Simulation summary

Within r2SCAN + spin-orbit coupling, MgNbVO6 in P4_2nm, no. 102 is found to have a spin splitting ΔE_VB of 0.00 meV and a spin-orbit-induced spin splitting in the conduction band of 0.00 meV. potassium trithiotellurite in P2_1/c, no. 14 was studied in r2SCAN + spin-orbit coupling, where its spin splitting ΔE_VB equals 0.00 meV, its spin-splitting parameter α of the valence band equals 0.00 eV Å, its spin-orbit-induced spin splitting in the conduction band equals 0.00 meV and its CB spin-splitting coefficient α equals 0.00 eV Å. PtH14C10O4 in P-1, no. 2 was studied in r2SCAN + spin-orbit coupling, where its spin splitting ΔE_VB equals 0.00 meV, its spin-splitting parameter α of the valence band equals 0.00 eV Å, its spin-orbit-induced spin splitting in the conduction band equals 0.00 meV and its CB spin-splitting coefficient α equals 0.00 eV Å. BaInAlTe4 in P4/nbm was studied in r2SCAN + spin-orbit coupling, where its spin splitting ΔE_VB equals 0.00 meV, its spin-splitting parameter α of the valence band equals 0.00 eV Å, its spin-orbit-induced spin splitting in the conduction band equals 0.00 meV and its CB spin-splitting coefficient α equals 0.00 eV Å.